Computed values

At the revTPSS level, gamma-Ge$_3$N$_4$ in Fd-3m, #227 shows an atomic volume of 10.1 Å^3/atom. At the optB86b-vdW level, Heusler Co$_2$MnSi in Fm-3m, #225 shows a Co spin magnetic moment m$_s$ of 1.06 μB and a Mn spin magnetic moment m$_s$ of 2.89 μB. Experimentally, it has an ordered moment of 0.75 μB (Heusler, for Co) and an ordered moment of 3.6 μB (L21, for Mn).